Q: What does hybrid DFT (HSE06) give for a substitutional Li impurity at the Ga site neighboring a substitutional As impurity at the N site in GaN (charge +1, spin 1/2, about C1 symmetry, nucleus: Li with 3 N at 1.89 to 2.06 Å, 1 As at 2.32 Å and 3 Ga at 2.41 to 2.58 Å, part of the defect, 2.32 Å from the atom with the most spin) (remark: a lower, rearranged state exists; the sign means little, as η is near 1)?
A: The ⁷Li quadrupolar coupling constant C$_Q$ is 0.36 MHz and the η$_{EFG}$ is 0.98.

Task: estimate the DD-PBE0 on HSE06 geometries result for a substitutional Li impurity at the Al site neighboring a substitutional Ca impurity at the Al site in AlN (charge 0, spin 1/2, about C1 symmetry, nucleus: Li with 4 N at 1.87 to 2.04 Å, part of the defect, 2.04 Å from the atom with the most spin) (remark: the sign means little, as η is near 1).
Answer: ⁷Li quadrupolar coupling constant C$_Q$ 0.41 MHz